r²SCAN+rVV10 predicts that In2Al3BiSb4(0001) surface (R3m, no. 160) (remark: may be polar) has a γ_surf of 0.80 J/m².
HSE predicts that Rb2BaPb2UO9 (P-3c1, no. 165) has a ΔHf of -1.96 eV/atom.
HSE06+D3 gives NaBeP (P6_3/mmc, no. 194) a ΔHf of -0.56 eV/atom.
linear response in PBEsol gives Li2Pd2H3 (Cmmm, no. 65) a λ of 0.45.
r²SCAN predicts that MgZnC (F-43m) has a bulk modulus K of 121 GPa.
r²SCAN gives LaSmCu2O4 (R-3m, no. 166) (temperature: 300) a lattice thermal conductivity along [001] at 300 K obtained by solving the BTE with r2SCAN force constants of 10.97 W/m-K and a lattice thermal conductivity enhancement on isotopic purification at 300 K (r2SCAN) of 0.9 %.
r²SCAN gives BaPbHf2Ge3O12 (P2_12_12_1, no. 19) a volume per atom of 15.0 Å³ per atom.
r²SCAN predicts that Ag2CuPSe4(010) surface (Pmn2_1, no. 31) has a γ_surf of 0.15 J/m².
r²SCAN gives Ra3Sn(031) surface (Pnma, no. 62) a γ_surf of 0.36 J/m².
r²SCAN, without spin-orbit coupling, averaged at 300 K, over all directions gives TlBiZr2Se6 (R-3, no. 148) an average hole effective mass of 1.06 m0.
r²SCAN predicts that Pt2In2As (P3m1, no. 156) has a mass per unit volume of 11.42 g/cm³, an energy relative to the most stable decomposition products of 249 meV atom⁻¹, an atomisation energy per atom of 4.17 eV/atom and a Fermi-level density of states of 0.34 per eV per atom.
r²SCAN gives 2H-SiC a mass per unit volume of 3.22 g/cm³, an energy relative to the most stable decomposition products of -295 meV atom⁻¹ and an atomisation energy per atom of 6.44 eV/atom. Experiment gives it a density of 3.2 g/cm³ (2H wurtzite, single crystal, X-ray density, X-ray diffraction). Experiment gives SiC (phase not stated) a cohesive energy of 1183 kJ/mol.
r²SCAN gives Li2MgSi (F-43m, no. 216) a shear modulus of 40 GPa and a modulus of elasticity of 94 GPa.
HSE gives Ti4TeO11 (P-1, no. 2) a volume per atom of 12.4 Å³ per atom.
r²SCAN predicts that Ta2V3Ge (R-3m, no. 166) has a shear modulus of 84 GPa and a modulus of elasticity of 222 GPa.
HSE predicts that ordered Cd0.375Zn0.625Br2 (C2, no. 5) has a computed E_gap of 4.07 eV.
Boltzmann equation in r²SCAN+U predicts that Pb2NiWO6 (Pnma, no. 62) (temperature: 300) (remark: without scattering by spins) has an average lattice thermal conductivity at 300 K from the Boltzmann transport equation with r2SCAN+U of 1.20 W/m-K, a κ_lat along the lowest-conductivity axis (T = 300 K, BTE, r²SCAN+U) of 0.90 W/m-K and a ratio of κph along the most conductive direction to that along the least conductive (300 K, Boltzmann equation, r²SCAN+U) of 1.64.
r²SCAN+D4 predicts that BiAsO3 (P2_1/c, no. 14) has a shear modulus of 26 GPa and a modulus of elasticity of 63 GPa.
r²SCAN+U predicts that GaVO4 (Cmcm) has a total magnetic moment per atom of 0.00 Bohr magnetons per atom.
r²SCAN+U gives V2P2O7 (P21/c) a total magnetic moment per atom of 0.00 Bohr magnetons per atom.
r²SCAN+rVV10 gives Zr2Ru4SnGe (P4/mmm, no. 123) a mass per unit volume of 10.21 g/cm³, an energy relative to the most stable decomposition products of 14 meV atom⁻¹ and an atomisation energy per atom of 6.45 eV/atom.
r²SCAN gives Ba3VTe5 (P6_3/mcm, no. 193) a ΔHf of -1.54 eV/atom.
r²SCAN+DMFT at 600 K, paramagnetic, with an assumed rate for phonons gives NiPdO2 (R-3m, no. 166) (double counting: following, bands: r2scan, kelvin: 600) (remark: with mostly assumed scattering) a ρ(T = 600 K) calculated within DMFT of 51 uOhm cm and a S (DMFT, 600 K) of 1 μV K⁻¹.
r²SCAN gives L12 ScAl3 (spin-orbit: if heavy) an electrical resistivity due to phonon scattering at 300 K in the direction of highest conductivity (r²SCAN plus any spin-orbit coupling correction) of 6.24 uOhm cm, a r2SCAN electrical resistivity anisotropy ratio (max/min, including any SOC correction) of 1.00, a Ziman resistivity ρe-ph at T = 77 K (r²SCAN plus SOC correction, if any) of 0.45 uOhm cm, a temperature coefficient of the phonon-limited resistivity at 300 K (r2SCAN, with any spin-orbit correction) of 0.412 % per K, a τ_Drude (300 K, r2SCAN, SOC-corrected where applicable) of 22.3 fs and a r2SCAN plasma energy including any spin-orbit correction of 5.93 eV.